Relaxed structures from a DFT study of interstitial In near the interface of amorphous HfO2 on amorphous In3GaZn2O8

They can include metastable forms and reference structures, such as a clean host or a free molecule. Learned potentials proposed many of the starting structures, and made any amorphous part.

A periodic cell (Ga10Hf40In31O160Zn20, charge +3), relaxed in r2SCAN:
261
Lattice="11 0 0 0 11 0 0 0 26.6804" pbc="T T T"
O 4.333 5.694 0.341
In 1.765 9.225 0.398
O 5.219 10.989 0.517
O 3.576 8.264 0.708
Ga 0.858 4.081 0.777
In 9.615 1.821 0.95
O 10.533 5.392 0.912
Zn 5.141 1.871 1.189
O 0.391 7.783 1.191
O 7.034 5.204 1.405
Zn 6.918 7.276 1.417
O 7.393 9.687 1.526
O 8.856 7.321 1.568
O 0.6 2.605 1.918
In 9.634 9.329 1.853
O 1.955 5.035 2.025
In 4.926 9.488 2.032
O 0.727 10.194 1.973
In 3.687 6.459 2.138
In 1.85 0.952 2.183
In 8.909 5.252 2.342
O 9.282 0.369 2.462
O 3.603 2.124 2.456
Ga 0.759 6.447 2.457
Zn 7.29 0.349 2.565
O 6.498 2.23 2.555
Zn 6.017 4.09 2.583
O 9.173 3.181 2.725
O 5.424 7.557 2.741
O 3.165 10.364 2.958
O 2.164 7.339 3.285
Zn 3.065 3.763 3.354
O 4.624 4.99 3.491
O 5.782 10.646 3.639
O 10.522 5.888 3.69
In 1.58 9.217 3.805
Zn 4.274 0.829 3.88
O 10.287 9.048 3.923
Zn 7.858 2.463 4.014
In 0.004 3.4 3.987
O 0.735 1.25 4.233
O 7.873 5.583 4.208
In 9.985 0.096 4.542
In 5.76 6.564 4.692
In 9.245 7.334 4.719
O 1.867 3.882 4.832
O 8.029 0.65 4.904
O 7.284 8.059 4.875
In 6.653 9.884 5.422
O 3.509 1.345 5.497
O 9.747 3.596 5.608
O 7.026 3.067 5.663
O 3.849 6.881 5.73
Ga 8.048 4.634 5.849
O 1.878 9.177 5.846
In 1.551 1.285 6.241
In 2.604 5.236 6.261
O 6.301 5.465 6.358
O 4.751 9.684 6.401
O 10.721 0.072 6.516
O 9.868 7.997 6.565
Ga 3.399 8.414 6.637
Ga 4.245 0.402 6.922
Zn 5.47 3.552 6.881
In 7.62 1.429 6.951
Zn 0.315 9.188 7
O 7.523 10.361 7.231
O 5.567 1.545 7.42
O 8.826 5.364 7.376
O 0.963 5.568 7.428
O 3.795 4.177 7.524
In 10.529 4 7.667
O 2.695 0.341 7.873
O 0.838 2.324 7.921
Ga 9.1 7.101 7.935
O 9.062 2.326 8.073
Zn 6.404 6.027 8.165
O 2.945 8.073 8.424
In 10.296 0.581 8.559
O 7.496 7.58 8.73
O 6.338 4.044 8.776
O 0.498 9.758 8.874
Zn 1.363 6.689 8.977
In 7.02 9.698 9.121
O 10.358 7.037 9.28
Zn 5.414 1.307 9.442
Zn 2.084 2.033 9.382
In 2.607 9.917 9.489
In 4.331 4.427 9.577
O 4.935 10.378 9.581
O 7.28 1.166 9.72
O 9.053 10.034 9.73
In 7.996 3.328 9.768
O 9.992 4.259 9.78
O 5.301 6.381 9.772
O 3.976 2.422 9.896
O 2.639 5.635 10.164
Ga 10.478 8.792 10.262
O 10.417 1.237 10.497
O 2.272 0.511 10.747
In 3.706 7.355 10.659
O 1.292 7.937 10.714
Ga 9.732 5.917 10.771
In 6.942 7.071 11.053
O 1.623 3.001 11.156
O 7.941 5.263 11.153
O 6.606 9.107 11.17
In 8.546 0.563 11.27
O 9.1 7.66 11.335
In 10.586 3.062 11.602
O 3.48 9.165 11.557
Ga 5.098 10.121 11.568
Zn 0.714 0.37 11.818
O 8.477 2.694 11.78
In 3.53 1.938 11.942
In 2.008 4.84 12.039
O 10.76 9.683 12.038
O 4.025 4.092 12.055
O 10.826 5.263 12.143
O 5.401 0.883 12.231
O 5.202 6.853 12.478
In 1.308 8.355 12.762
Zn 8.058 4.242 12.89
O 10.747 1.47 13.127
In 9.074 8.781 13.108
O 8.054 10.704 13.064
Ga 4.948 5.17 13.184
O 2.15 6.46 13.419
O 2.587 0.989 13.571
O 5.159 9.849 13.687
O 6.391 4.221 13.759
O 1.153 3.863 13.857
O 10.645 7.571 13.921
Zn 5.74 8.015 14.025
O 7.614 7.712 14.073
Hf 6.321 0.416 14.178
Hf 0.042 5.64 14.325
Zn 3.341 10.369 14.338
O 9.237 4.621 14.379
Hf 1.115 2.025 14.612
O 2.229 8.805 14.606
Zn 9.714 0.689 14.656
O 4.289 5.341 14.938
O 5.21 1.989 15.034
Hf 2.997 6.948 15.319
O 8.011 0.485 15.405
O 0.385 10.886 15.352
Zn 8.268 6.795 15.573
O 10.402 2.413 15.676
Hf 5.795 3.996 15.706
O 4.762 7.984 15.751
O 1.498 5.663 15.92
O 2.46 2.411 16.111
O 9.998 6.056 16.209
O 5.784 10.797 16.192
Hf 9.243 3.906 16.339
O 7.458 2.889 16.357
O 6.888 5.553 16.391
O 3.048 10.736 16.361
Hf 1.298 9.739 16.644
Hf 4.271 1.309 16.723
O 2.156 7.819 17.045
O 7.521 8.055 17.089
Hf 5.652 8.989 17.234
Hf 7.692 0.995 17.286
O 4.633 3.517 17.296
O 0.054 4.152 17.562
Hf 0.57 6.478 17.61
O 10.643 8.344 17.609
Hf 1.939 3.427 17.734
O 9.354 10.73 17.723
O 5.817 1.358 18.239
O 9.178 2.139 18.231
O 8.62 4.729 18.157
Hf 7.04 6.04 18.361
Hf 8.849 8.854 18.401
O 1.105 10.72 18.484
O 3.272 2.026 18.56
O 5.286 7.476 18.577
O 7.114 10.144 18.645
O 2.196 5.146 18.718
O 4.441 9.977 18.685
O 0.822 2.217 19.112
Hf 10.34 0.654 19.214
Hf 10.008 3.743 19.347
Hf 5.129 3.034 19.359
O 6.064 4.748 19.408
O 10.726 5.892 19.52
O 8.341 7.176 19.512
O 1.686 7.687 19.721
Hf 3.774 8.262 19.769
Hf 2.349 0.811 19.859
Hf 5.833 10.91 20.062
O 9.53 9.684 20.291
O 6.704 2.173 20.447
O 4.344 1.145 20.642
Hf 1.63 5.774 20.607
O 9.664 2.017 20.678
O 8.665 4.505 20.675
O 3.749 6.474 20.688
O 2.559 9.935 20.694
In 0.488 8.93 20.906
O 0.522 0.278 21.086
O 0.452 4 21.07
Hf 9.354 6.298 21.148
O 5.017 9.151 21.117
O 4.279 3.727 21.163
O 2.243 1.756 21.838
Hf 7.482 3.359 21.821
O 6.882 10.565 21.842
O 0.178 6.936 21.866
Hf 0.178 2.273 22.016
O 8.155 7.645 22.078
Hf 4.471 5.539 22.298
O 6.491 5.106 22.39
Hf 8.546 9.58 22.368
O 2.31 5.644 22.528
Hf 4.169 2.26 22.627
Hf 2.2 10.568 22.615
O 10.469 9.347 22.907
O 2.105 8.668 22.967
O 4.082 0.047 23.108
O 8.951 2.636 23.139
O 8.964 5.403 23.055
Hf 5.468 9.402 23.104
O 6.202 2.299 23.18
O 5.212 7.353 23.29
O 4.06 4.052 23.637
Hf 7.306 6.554 23.769
Hf 1.409 6.928 23.78
O 0.897 0.439 23.893
O 0.426 3.102 23.854
O 7.281 8.797 24.032
O 8.784 10.977 24.005
Hf 7.613 1.637 24.537
Hf 9.761 4.226 24.529
O 3.26 1.861 24.594
O 6.169 0.068 24.741
Hf 10.483 10.172 24.816
O 0.026 5.889 24.907
O 2.933 6.369 24.935
O 4.197 9.263 24.878
O 5.811 5.691 25.033
Hf 4.189 0.208 25.432
Hf 1.222 1.903 25.367
O 8.077 3.454 25.377
O 8.471 6.25 25.445
O 0.622 8.476 25.355
Hf 3.928 4.259 25.62
Hf 4.574 7.326 25.656
O 10.861 0.576 26.224
O 10.616 3.135 26.221
O 9.243 9.131 26.2
Hf 7.282 9.911 26.164
O 5.304 3.017 26.334
O 2.196 3.518 26.305
Zn 6.81 4.555 26.301
Hf 10.092 7.069 26.359
O 7.997 0.91 26.469
O 6.24 8.168 26.484
O 2.45 0.262 26.557

A periodic cell (Ga10Hf40In31O160Zn20, charge +3), relaxed in HSE06:
261
Lattice="11 0 0 0 11 0 0 0 26.6804" pbc="T T T"
O 4.317 5.746 0.341
In 1.752 9.238 0.398
O 5.207 0.009 0.528
O 3.567 8.306 0.702
Ga 0.851 4.089 0.776
In 9.622 1.826 0.947
O 10.532 5.408 0.909
Zn 5.131 1.888 1.212
O 0.38 7.806 1.182
O 7.057 5.227 1.401
Zn 6.914 7.296 1.416
O 7.4 9.71 1.524
O 8.855 7.345 1.558
In 9.629 9.346 1.85
O 0.618 2.61 1.92
O 1.954 5.067 1.995
In 4.904 9.515 2.037
O 0.726 10.206 1.975
In 3.685 6.496 2.135
In 1.85 0.957 2.18
In 8.921 5.268 2.346
Ga 0.751 6.463 2.44
O 9.283 0.385 2.453
O 3.593 2.124 2.482
Zn 7.282 0.362 2.575
O 6.511 2.259 2.556
Zn 6.031 4.121 2.571
O 9.2 3.202 2.726
O 5.411 7.591 2.738
O 3.147 10.374 2.963
Zn 3.062 3.802 3.315
O 2.155 7.367 3.252
O 4.63 5.024 3.464
O 5.764 10.66 3.645
O 10.505 5.948 3.672
In 1.564 9.225 3.79
Zn 4.239 0.828 3.912
O 10.266 9.073 3.917
Zn 7.872 2.482 4.012
In 0.018 3.381 3.999
O 7.879 5.595 4.208
O 0.72 1.256 4.258
In 9.973 0.107 4.533
In 5.745 6.577 4.692
In 9.225 7.359 4.701
O 1.863 3.959 4.781
O 8.025 0.653 4.891
O 7.265 8.069 4.868
In 6.631 9.885 5.415
O 3.47 1.304 5.541
O 9.761 3.617 5.601
O 7.044 3.078 5.669
O 3.825 6.886 5.717
Ga 8.057 4.646 5.846
O 1.858 9.2 5.823
In 1.532 1.181 6.273
In 2.592 5.236 6.257
O 6.308 5.482 6.343
O 4.738 9.678 6.395
O 10.685 0.047 6.514
O 9.867 7.946 6.555
Ga 3.373 8.421 6.62
In 7.611 1.429 6.936
Zn 5.484 3.562 6.889
Ga 4.242 0.381 6.962
Zn 0.288 9.17 6.987
O 7.492 10.37 7.218
O 5.564 1.548 7.404
O 8.823 5.33 7.393
O 3.812 4.219 7.514
O 0.975 5.521 7.455
In 10.534 3.969 7.66
O 2.695 0.288 7.912
O 0.833 2.281 7.912
Ga 9.119 7.059 7.937
O 9.062 2.302 8.05
Zn 6.399 6.021 8.16
O 2.902 8.072 8.389
In 10.27 0.571 8.561
O 7.512 7.562 8.719
O 6.333 4.051 8.788
O 0.455 9.751 8.866
Zn 1.389 6.688 8.979
In 7.025 9.664 9.1
O 10.373 7.026 9.288
Zn 5.427 1.322 9.432
Zn 2.086 1.988 9.38
In 2.555 9.854 9.521
In 4.316 4.43 9.56
O 5.005 10.389 9.553
O 7.29 1.236 9.735
O 9.023 10.045 9.73
In 8.001 3.332 9.756
O 9.983 4.243 9.77
O 5.29 6.378 9.773
O 3.973 2.431 9.893
O 2.649 5.645 10.203
Ga 10.454 8.793 10.26
O 10.403 1.222 10.495
O 1.309 7.996 10.715
O 2.271 0.48 10.751
Ga 9.735 5.903 10.767
In 3.734 7.316 10.751
In 6.941 7.052 11.027
O 1.617 2.985 11.151
O 7.947 5.267 11.152
O 6.613 9.071 11.158
In 8.527 0.582 11.263
O 9.101 7.653 11.319
O 3.531 9.166 11.507
Ga 5.13 10.126 11.523
In 10.588 3.047 11.583
Zn 0.699 0.363 11.816
O 8.497 2.707 11.775
In 3.529 1.922 11.927
O 10.736 9.675 12.04
O 4.008 4.07 12.076
In 2.005 4.808 12.052
O 10.83 5.246 12.131
O 5.395 0.872 12.219
O 5.202 6.825 12.481
In 1.252 8.327 12.77
Zn 8.05 4.232 12.891
O 8.036 10.703 13.037
O 10.762 1.478 13.13
In 9.042 8.778 13.079
Ga 4.933 5.147 13.197
O 2.153 6.459 13.398
O 2.603 1.004 13.568
O 5.162 9.855 13.694
O 6.383 4.212 13.762
O 1.157 3.868 13.861
O 10.609 7.552 13.899
Zn 5.736 8.02 14.019
O 7.611 7.739 14.088
Hf 6.324 0.41 14.172
Hf 0.03 5.626 14.315
Zn 3.335 10.365 14.326
O 9.233 4.614 14.382
Hf 1.131 2.024 14.61
O 2.216 8.802 14.576
Zn 9.728 0.716 14.674
O 4.289 5.344 14.946
O 5.218 1.98 15.042
Hf 2.986 6.954 15.31
O 8.015 0.486 15.392
O 0.405 10.909 15.361
Zn 8.26 6.804 15.579
O 10.419 2.431 15.676
Hf 5.801 3.991 15.71
O 4.749 7.988 15.752
O 1.482 5.68 15.902
O 2.462 2.412 16.123
O 9.992 6.05 16.202
O 5.806 10.806 16.21
Hf 9.242 3.906 16.345
O 7.462 2.882 16.359
O 6.893 5.544 16.396
O 3.061 10.733 16.357
Hf 1.307 9.751 16.649
Hf 4.278 1.314 16.731
O 2.134 7.825 17.026
O 7.514 8.046 17.109
Hf 5.646 8.987 17.24
Hf 7.687 0.987 17.277
O 4.653 3.496 17.297
O 0.05 4.158 17.567
Hf 0.554 6.478 17.596
O 10.632 8.343 17.608
Hf 1.928 3.424 17.741
O 9.342 10.729 17.733
O 9.184 2.136 18.228
O 8.62 4.731 18.16
O 5.824 1.355 18.257
Hf 7.039 6.041 18.364
Hf 8.847 8.854 18.414
O 1.108 10.732 18.48
O 3.275 2.039 18.567
O 5.281 7.484 18.582
O 2.183 5.152 18.709
O 4.442 9.974 18.691
O 7.111 10.136 18.654
O 0.826 2.217 19.111
Hf 10.343 0.655 19.215
Hf 10.004 3.743 19.349
Hf 5.134 3.034 19.37
O 6.06 4.75 19.403
O 10.725 5.901 19.521
O 8.336 7.175 19.519
O 1.692 7.704 19.741
Hf 3.777 8.268 19.785
Hf 2.35 0.817 19.857
Hf 5.828 10.913 20.062
O 9.553 9.677 20.293
O 6.698 2.195 20.469
O 4.344 1.155 20.642
Hf 1.624 5.786 20.6
O 9.683 2.015 20.671
O 8.666 4.503 20.678
O 3.744 6.475 20.692
O 2.565 9.952 20.698
In 0.498 8.93 20.936
O 0.533 0.285 21.087
O 0.455 4.005 21.061
Hf 9.349 6.299 21.147
O 5.015 9.162 21.124
O 4.29 3.736 21.179
O 2.247 1.759 21.841
Hf 7.463 3.393 21.838
O 6.883 10.564 21.839
O 0.169 6.938 21.866
Hf 0.185 2.283 22.009
O 8.16 7.646 22.085
Hf 4.453 5.549 22.313
O 6.475 5.133 22.398
Hf 8.543 9.582 22.372
O 2.299 5.66 22.525
Hf 4.173 2.271 22.635
Hf 2.207 10.593 22.614
O 2.066 8.688 22.941
O 10.456 9.348 22.916
O 4.091 0.06 23.109
O 8.932 2.651 23.137
O 8.944 5.399 23.05
Hf 5.471 9.417 23.105
O 6.199 2.316 23.196
O 5.213 7.371 23.294
O 4.05 4.057 23.65
Hf 7.296 6.569 23.768
Hf 1.399 6.944 23.775
O 0.893 0.447 23.89
O 0.404 3.104 23.853
O 7.281 8.81 24.023
O 8.783 10.985 23.999
Hf 7.62 1.644 24.532
Hf 9.748 4.242 24.531
O 3.251 1.851 24.594
O 6.167 0.079 24.754
Hf 10.482 10.184 24.813
O 0.018 5.908 24.899
O 2.937 6.39 24.92
O 4.186 9.28 24.864
O 5.8 5.715 25.04
Hf 4.184 0.212 25.438
Hf 1.217 1.915 25.361
O 8.07 3.461 25.374
O 8.474 6.254 25.433
O 0.623 8.493 25.356
Hf 3.912 4.306 25.629
Hf 4.57 7.356 25.657
O 10.861 0.591 26.216
O 10.609 3.145 26.228
O 9.244 9.146 26.195
Hf 7.287 9.93 26.172
O 2.183 3.537 26.29
Zn 6.803 4.567 26.299
O 5.269 3.075 26.383
Hf 10.082 7.084 26.361
O 8.009 0.924 26.461
O 6.235 8.194 26.479
O 2.443 0.265 26.56

A periodic cell (Ga10Hf40In31O160Zn20, charge +3), relaxed in HSE06:
261
Lattice="11 0 0 0 11 0 0 0 26.6804" pbc="T T T"
O 4.34 5.703 0.36
In 1.755 9.204 0.422
O 5.207 10.961 0.482
O 3.563 8.259 0.717
Ga 0.831 4.088 0.799
In 9.583 1.831 0.945
O 10.52 5.405 0.945
Zn 5.121 1.832 1.178
O 0.391 7.78 1.213
O 7.064 5.21 1.408
Zn 6.919 7.271 1.443
O 7.36 9.695 1.528
O 8.859 7.342 1.6
In 9.603 9.348 1.85
O 0.599 2.607 1.938
O 1.947 5.051 2.023
In 4.914 9.486 2.025
O 0.709 10.19 1.985
In 1.835 0.942 2.141
In 3.679 6.472 2.14
O 9.259 0.381 2.45
In 8.914 5.26 2.366
O 3.578 2.103 2.456
O 6.484 2.23 2.542
Zn 5.979 4.091 2.502
Ga 0.751 6.448 2.475
Zn 7.26 0.345 2.565
O 9.176 3.19 2.738
O 5.406 7.566 2.759
O 3.142 10.352 2.938
Zn 3.051 3.772 3.319
O 2.159 7.348 3.287
O 4.622 4.994 3.469
O 5.749 10.642 3.647
O 10.508 5.924 3.705
In 1.564 9.217 3.791
Zn 4.223 0.811 3.88
O 10.257 9.075 3.924
Zn 7.827 2.47 3.993
In 0.005 3.377 3.997
O 7.885 5.609 4.223
O 0.706 1.253 4.254
In 9.964 0.108 4.524
In 5.747 6.558 4.687
In 9.221 7.362 4.7
O 1.859 3.918 4.803
O 8.015 0.649 4.893
O 7.259 8.061 4.899
In 6.625 9.883 5.413
O 3.467 1.307 5.511
O 9.766 3.626 5.615
O 7.045 3.079 5.662
O 3.832 6.875 5.74
Ga 8.062 4.644 5.843
O 1.864 9.188 5.83
In 1.526 1.227 6.249
In 2.587 5.23 6.248
O 6.301 5.468 6.345
O 4.736 9.684 6.405
O 10.686 0.063 6.51
O 9.868 7.958 6.555
Ga 3.38 8.418 6.624
Ga 4.236 0.396 6.931
In 7.614 1.436 6.921
Zn 5.479 3.571 6.875
Zn 0.285 9.188 6.975
O 7.487 10.38 7.218
O 5.562 1.554 7.39
O 8.811 5.343 7.398
O 3.8 4.207 7.511
O 0.973 5.536 7.451
In 10.527 3.986 7.655
O 2.694 0.331 7.896
O 0.825 2.302 7.905
Ga 9.114 7.074 7.932
O 9.05 2.314 8.057
Zn 6.416 6.025 8.152
O 2.93 8.089 8.416
In 10.275 0.587 8.546
O 7.511 7.574 8.722
O 6.331 4.058 8.79
O 0.465 9.765 8.861
Zn 1.371 6.694 8.973
In 7.026 9.678 9.093
O 10.363 7.042 9.289
Zn 5.421 1.329 9.405
Zn 2.094 2.019 9.357
In 4.319 4.447 9.546
In 2.563 9.903 9.493
O 4.987 10.398 9.553
O 7.278 1.24 9.746
O 9.03 10.058 9.721
In 7.994 3.339 9.757
O 9.976 4.264 9.769
O 5.296 6.391 9.762
O 3.98 2.448 9.883
O 2.652 5.663 10.185
Ga 10.455 8.809 10.25
O 10.404 1.239 10.482
O 2.274 0.508 10.739
In 3.724 7.369 10.656
O 1.307 7.995 10.705
Ga 9.727 5.923 10.77
In 6.935 7.068 11.027
O 1.621 3.015 11.131
O 6.617 9.094 11.145
O 7.944 5.283 11.162
In 8.535 0.59 11.253
O 9.098 7.672 11.325
O 3.526 9.18 11.519
Ga 5.13 10.139 11.511
In 10.591 3.071 11.553
Zn 0.699 0.383 11.793
O 8.502 2.721 11.778
In 3.536 1.952 11.906
In 2.007 4.842 12.03
O 10.74 9.694 12.029
O 4.01 4.094 12.069
O 10.827 5.269 12.135
O 5.389 0.88 12.225
O 5.216 6.847 12.478
In 1.263 8.354 12.745
Zn 8.066 4.249 12.9
O 8.057 10.718 13.036
O 10.773 1.512 13.107
In 9.052 8.788 13.085
Ga 4.954 5.165 13.178
O 2.133 6.481 13.406
O 2.61 1.031 13.542
O 5.196 9.854 13.69
O 1.175 3.903 13.838
O 6.394 4.23 13.77
O 10.634 7.584 13.908
Zn 5.74 8.014 14.033
O 7.622 7.765 14.114
Hf 6.34 0.427 14.158
Zn 3.378 10.391 14.218
Hf 0.043 5.652 14.323
O 9.233 4.663 14.408
O 2.235 8.861 14.541
Zn 9.727 0.769 14.633
Hf 1.143 2.068 14.575
O 4.295 5.362 14.928
O 5.241 1.993 15.043
Hf 2.969 6.943 15.277
O 0.394 10.941 15.324
O 8.024 0.556 15.368
Zn 8.26 6.807 15.596
O 10.447 2.473 15.662
Hf 5.798 4.023 15.716
O 4.711 7.997 15.762
O 1.524 5.618 15.912
O 2.475 2.379 16.101
O 10.03 6.122 16.218
O 5.845 10.812 16.211
O 3.117 10.742 16.31
O 7.46 2.919 16.362
Hf 9.247 3.924 16.359
O 6.881 5.568 16.421
Hf 1.412 9.805 16.51
Hf 4.299 1.346 16.727
O 1.996 7.849 16.903
O 7.498 8.06 17.111
Hf 5.614 9.005 17.242
Hf 7.664 1.01 17.255
O 4.628 3.493 17.287
O 0.049 4.188 17.57
Hf 0.589 6.415 17.629
Hf 1.923 3.4 17.715
O 9.295 10.741 17.735
O 10.629 8.295 17.993
O 5.802 1.361 18.242
O 9.168 2.194 18.185
O 8.642 4.783 18.159
Hf 7.043 6.039 18.403
Hf 8.73 8.874 18.471
O 1.071 10.647 18.487
O 3.255 2.018 18.587
O 5.316 7.455 18.596
O 2.204 5.08 18.721
O 4.435 9.928 18.694
O 7.066 10.144 18.676
O 0.806 2.193 19.031
Hf 10.296 0.752 19.181
Hf 5.108 3.02 19.388
Hf 10 3.798 19.367
O 6.09 4.699 19.405
O 10.754 5.889 19.547
O 8.305 7.198 19.579
O 1.86 7.545 19.557
Hf 3.876 8.213 19.839
In 0.55 9.04 19.891
Hf 2.344 0.846 19.957
Hf 5.852 10.933 20.115
O 9.543 9.748 20.298
O 6.683 2.119 20.436
O 9.635 2.066 20.646
Hf 1.663 5.742 20.642
O 4.308 1.106 20.684
O 8.672 4.549 20.703
O 2.462 9.86 20.658
O 3.793 6.441 20.771
O 0.492 0.365 21.017
O 0.459 3.976 21.04
O 5.025 9.212 21.148
O 4.34 3.688 21.214
Hf 9.429 6.332 21.208
O 2.196 1.819 21.825
Hf 7.441 3.37 21.797
O 6.96 10.536 21.836
O 0.283 6.89 21.86
Hf 0.147 2.292 22.024
O 8.294 7.71 22.154
O 6.527 5.128 22.41
Hf 4.501 5.51 22.399
Hf 8.697 9.637 22.353
O 2.326 5.525 22.544
Hf 1.874 10.289 22.591
Hf 4.104 2.19 22.671
O 10.655 9.488 22.948
O 6.19 2.271 23.142
O 8.913 2.677 23.107
O 9.009 5.452 23.072
O 2.305 8.517 23.118
Hf 5.465 9.432 23.141
O 3.853 10.955 23.151
O 5.275 7.372 23.276
O 4.102 3.992 23.674
Hf 1.426 6.849 23.746
Hf 7.333 6.605 23.788
O 0.385 3.111 23.868
O 8.823 0.016 23.978
O 0.943 0.462 23.963
O 7.292 8.827 24.078
Hf 7.601 1.638 24.504
Hf 9.734 4.257 24.556
O 6.12 0.089 24.704
O 3.272 1.894 24.665
O 2.992 6.272 24.907
O 4.278 9.221 24.925
Hf 10.476 10.211 24.89
O 5.828 5.708 25.02
O 0.04 5.892 24.959
Hf 4.115 0.165 25.403
Hf 1.207 1.935 25.377
O 8.056 3.443 25.362
O 0.6 8.502 25.397
O 8.492 6.232 25.456
Hf 3.896 4.26 25.641
Hf 4.583 7.307 25.666
O 10.585 3.158 26.245
O 9.219 9.153 26.229
Hf 7.22 9.908 26.159
O 10.863 0.623 26.272
O 2.166 3.534 26.329
Zn 6.8 4.561 26.298
O 7.986 0.895 26.431
O 5.298 3.092 26.427
Hf 10.097 7.086 26.385
O 6.245 8.134 26.513
O 2.433 0.239 26.59
